First-principles data

Q: What does DD-RSH-CAM give for the point defect N_i in rutile GeO2 (P4_2/mnm, #136)?
A: The nearest-neighbor N-O distance (charge state +3) is 1.37 Å.